DFT results

Q: What does DFT (r2SCAN) give for N4Ru3Zr (#12)?
A: The calculated density is 9.111 g/cc, the average nearest-neighbor distance ⟨dNN⟩ is 2.118 Å, the unit cell dimension a is 9.546 Å, the lattice constant b is 3.193 Å, the unit-cell edge length c is 5.419 Å and the lattice angle β of the conventional cell is 96.23 degrees.

Task: estimate the DFT-PBE result for β-Si2W.
Answer: calculated density 9.754 g/cc, average nearest-neighbor distance ⟨dNN⟩ 2.579 Å, unit cell dimension a 4.615 Å, unit-cell edge length c 6.645 Å and minimum nearest-neighbour distance for W 2.591 Å
Measurements on it find a density of 10.12 g/cm³ (CrSi2 type (C40), X-ray density) and a = 4.614, c = 6.414 Å (CrSi2 type, hexagonal, 300 K).

Task: estimate the PBE+D3(BJ) result for Hf2Pt3Se10 (#164).
Answer: calculated density 8.805 g/cc, average nearest-neighbor distance ⟨dNN⟩ 2.579 Å, unit cell dimension a 3.738 Å, unit-cell edge length c 26.99 Å and average Hf-site bond length (6 nearest neighbors) 2.674 Å

Q: What does DFT-PBEsol give for Ir5Re3 (#25)?
A: The calculated density is 22.22 g/cc, the average nearest-neighbor distance ⟨dNN⟩ is 2.684 Å, the unit cell dimension a is 2.734 Å, the lattice constant b is 4.356 Å, the unit-cell edge length c is 9.535 Å and the average Ir-site bond length (12 nearest neighbors) is 2.719 Å.

Task: estimate the DFT-PBEsol result for NbGa2 (P6/mmm).
Answer: calculated density 8.197 g/cc, average nearest-neighbor distance ⟨dNN⟩ 2.628 Å, unit cell dimension a 4.432 Å, unit-cell edge length c 2.767 Å and average Ga-site bond length (3 nearest neighbors) 2.559 Å

Q: What does PBE+D3(BJ) give for GaInTe2 (#187)?
A: The calculated density is 5.602 g/cc, the average nearest-neighbor distance ⟨dNN⟩ is 2.694 Å, the unit cell dimension a is 4.191 Å, the unit-cell edge length c is 17.14 Å and the average Te-site bond length (3 nearest neighbors) is 2.773 Å.

Task: estimate the DFT-PBEsol result for In4O10SiSn (#38).
Answer: calculated density 6.020 g/cc, average nearest-neighbor distance ⟨dNN⟩ 1.971 Å, unit cell dimension a 10.13 Å, lattice constant b 3.970 Å, unit-cell edge length c 10.50 Å and mean first-shell distance ⟨R⟩ for the In site 2.151 Å

Q: What does DFT-PBEsol give for AlNb8Ni2Si (#89)?
A: The calculated density is 7.997 g/cc, the average nearest-neighbor distance ⟨dNN⟩ is 2.545 Å, the unit cell dimension a is 6.204 Å, the unit-cell edge length c is 4.941 Å and the average Al-site bond length (10 nearest neighbors) is 2.664 Å.

Q: What does DFT-PBEsol give for CdHgSe2 (#8)?
A: The calculated density is 6.862 g/cc, the average nearest-neighbor distance ⟨dNN⟩ is 2.641 Å, the unit cell dimension a is 22.40 Å, the lattice constant b is 4.329 Å, the unit-cell edge length c is 7.476 Å and the lattice angle β of the conventional cell is 109.4 degrees.

Task: estimate the DFT-PBEsol result for AuBiPdSn (#156).
Answer: calculated density 11.71 g/cc, average nearest-neighbor distance ⟨dNN⟩ 2.765 Å, unit cell dimension a 4.298 Å, unit-cell edge length c 5.590 Å and average Bi-site bond length (6 nearest neighbors) 2.866 Å

Task: estimate the DFT-PBEsol result for rock salt OSr (#225) (+1% uniaxial strain parallel to [001]).
Answer: calculated density 5.056 g/cc, average nearest-neighbor distance ⟨dNN⟩ 2.562 Å, shortest O–neighbor distance in the first coordination shell 2.562 Å, maximum first-shell O–neighbour separation r_max 2.593 Å and avg. transverse strain εT -0.201 %
Measurements on unstrained OSr (rock salt, Fm-3m) find a density of 4.99 g/cm³ (300 K, X-ray density).

Task: estimate the DFT-PBE result for O2SSc2 (#139).
Answer: calculated density 3.597 g/cc, average nearest-neighbor distance ⟨dNN⟩ 2.266 Å, unit cell dimension a 3.569 Å, unit-cell edge length c 11.16 Å and average S-site bond length (22 nearest neighbors) 3.319 Å

Q: What does DFT-PBE give for Zr2HgN2 (P4mm)?
A: The calculated density is 6.869 g/cc, the average nearest-neighbor distance ⟨dNN⟩ is 2.214 Å, the unit cell dimension a is 4.272 Å, the unit-cell edge length c is 5.446 Å and the average Zr-site bond length (4 nearest neighbors) is 2.192 Å.

Q: What does DFT (r2SCAN) give for AlAsInSb (#6)?
A: The calculated density is 4.879 g/cc, the average nearest-neighbor distance ⟨dNN⟩ is 2.585 Å, the unit cell dimension a is 7.506 Å, the lattice constant b is 4.331 Å, the unit-cell edge length c is 7.517 Å and the lattice angle β of the conventional cell is 109.5 degrees.

Q: What does DFT-PBE give for LuO4Ta (#109)?
A: The calculated density is 8.841 g/cc, the average nearest-neighbor distance ⟨dNN⟩ is 2.013 Å, the unit cell dimension a is 6.939 Å, the unit-cell edge length c is 6.551 Å and the average Lu-site bond length (6 nearest neighbors) is 2.219 Å.
In the lab, LuO4Ta (phase not stated) shows a density of 9.75 g/cm³.

Task: estimate the DFT-PBEsol result for CoIr7Zr4 (#12).
Answer: calculated density 15.20 g/cc, average nearest-neighbor distance ⟨dNN⟩ 2.666 Å, unit cell dimension a 8.811 Å, lattice constant b 5.199 Å, unit-cell edge length c 8.994 Å and lattice angle β of the conventional cell 110.2 degrees

Task: estimate the DFT-PBE result for Ba2MoO6Ti (#225).
Answer: calculated density 6.410 g/cc, average nearest-neighbor distance ⟨dNN⟩ 2.191 Å, unit cell dimension a 8.109 Å and average Ba-site bond length (12 nearest neighbors) 2.867 Å

Q: What does DFT-PBEsol give for O2Sn (#180)?
A: The calculated density is 3.680 g/cc, the average nearest-neighbor distance ⟨dNN⟩ is 1.934 Å, the unit cell dimension a is 5.980 Å, the unit-cell edge length c is 6.588 Å and the minimum nearest-neighbour distance for Sn is 1.934 Å.
Measurements on O2Sn (P42/mnm) find a density of 7 g/cm³ (288 to 298 K).

Q: What does DFT-PBEsol give for Al2GaP3 (#119)?
A: The calculated density is 2.946 g/cc and the average nearest-neighbor distance ⟨dNN⟩ is 2.363 Å.

Q: What does DFT-PBE give for Co2FeMn (#119) (remark: not the ground state)?
A: The calculated density is 8.933 g/cc, the average nearest-neighbor distance ⟨dNN⟩ is 2.452 Å, the unit cell dimension a is 3.468 Å, the unit-cell edge length c is 7.069 Å and the average Co-site bond length (12 nearest neighbors) is 2.468 Å.

Task: estimate the DFT-PBE result for AlBN3Sc (#156).
Answer: calculated density 3.312 g/cc, average nearest-neighbor distance ⟨dNN⟩ 1.768 Å, unit cell dimension a 3.096 Å, unit-cell edge length c 15.07 Å and average Sc-site bond length (4 nearest neighbors) 2.029 Å

Task: estimate the DFT (r2SCAN) result for MgS3Zn2 (#9).
Answer: calculated density 3.387 g/cc, average nearest-neighbor distance ⟨dNN⟩ 2.350 Å, unit cell dimension a 6.704 Å, lattice constant b 11.63 Å, unit-cell edge length c 6.695 Å and lattice angle β of the conventional cell 109.3 degrees

Q: What does DFT-PBEsol give for SbTe3 (#160)?
A: The calculated density is 6.994 g/cc, the average nearest-neighbor distance ⟨dNN⟩ is 3.086 Å, the unit cell dimension a is 4.110 Å, the unit-cell edge length c is 24.56 Å and the average Sb-site bond length (6 nearest neighbors) is 3.061 Å.

Task: estimate the DFT-PBEsol result for SnZr2O6 (C2).
Answer: calculated density 3.095 g/cc, average nearest-neighbor distance ⟨dNN⟩ 1.943 Å, unit cell dimension a 10.47 Å, lattice constant b 6.122 Å, unit-cell edge length c 6.651 Å and lattice angle β of the conventional cell 91.59 degrees

Q: What does DFT (r2SCAN) give for BaGa2ZrO6 (P4/mmm)?
A: The calculated density is 6.784 g/cc, the average nearest-neighbor distance ⟨dNN⟩ is 2.060 Å, the unit cell dimension a is 3.835 Å, the unit-cell edge length c is 7.722 Å and the average Ga-site bond length (6 nearest neighbors) is 1.936 Å.

Q: What does DFT-PBE give for LuS (#194)?
A: The calculated density is 8.623 g/cc, the average nearest-neighbor distance ⟨dNN⟩ is 2.723 Å, the unit cell dimension a is 3.666 Å, the unit-cell edge length c is 6.849 Å and the minimum nearest-neighbour distance for Lu is 2.723 Å.

Q: What does DFT-PBEsol give for Cl6K2W (#225)?
A: The calculated density is 3.480 g/cc, the average nearest-neighbor distance ⟨dNN⟩ is 2.593 Å, the unit cell dimension a is 9.677 Å and the average K-site bond length (12 nearest neighbors) is 3.422 Å.
When it is measured, a = 9.88 Å (K2PtCl6 type).

Task: estimate the DFT-PBEsol result for S3W (#130).
Answer: calculated density 4.850 g/cc, average nearest-neighbor distance ⟨dNN⟩ 2.195 Å, unit cell dimension a 5.792 Å, unit-cell edge length c 11.43 Å and minimum nearest-neighbour distance for W 2.113 Å

Q: What does DFT-PBEsol give for Ir2NbO8V (#47)?
A: The calculated density is 8.514 g/cc, the average nearest-neighbor distance ⟨dNN⟩ is 1.960 Å, the unit cell dimension a is 3.069 Å, the lattice constant b is 6.438 Å, the unit-cell edge length c is 6.479 Å and the average Ir-site bond length (6 nearest neighbors) is 1.987 Å.

Task: estimate the DFT-PBE result for RuIrSi4 (R-3m).
Answer: calculated density 7.275 g/cc, average nearest-neighbor distance ⟨dNN⟩ 2.458 Å and average Ir-site bond length (8 nearest neighbors) 2.478 Å

Q: What does DFT (r2SCAN) give for Cd2SeTe (#5)?
A: The calculated density is 5.603 g/cc, the average nearest-neighbor distance ⟨dNN⟩ is 2.711 Å, the unit cell dimension a is 6.359 Å, the lattice constant b is 18.98 Å, the unit-cell edge length c is 6.357 Å and the lattice angle β of the conventional cell is 90.02 degrees.

Task: estimate the DFT-PBE result for ZrNbF6 (Fm-3m).
Answer: calculated density 3.390 g/cc, average nearest-neighbor distance ⟨dNN⟩ 2.085 Å, unit cell dimension a 8.359 Å and average Nb-site bond length (6 nearest neighbors) 2.096 Å